Simulation summary

At the DFT-PBEsol level, Pb₂SnTiO₆ [P4/mmm] shows a frequency of the lowest Γ-point optical mode (negative values denote imaginary frequencies) of -170.0 1/cm.
At the MACE-MPA-0 (machine-learned potential) level, AgCuH₂O₂ [P4̄m2] shows a frequency of the lowest Γ-point optical mode (negative values denote imaginary frequencies) of -70.26 1/cm.
At the DFT-PBE level, chalcopyrite AgGaTe₂ shows a frequency of the lowest Γ-point optical mode (negative values denote imaginary frequencies) of 31.52 1/cm.
According to PET-MAD-S 1.6 (machine-learned potential), Li₄AgF₅ [I4/mmm] has a frequency of the lowest Γ-point optical mode (negative values denote imaginary frequencies) of -152.5 1/cm.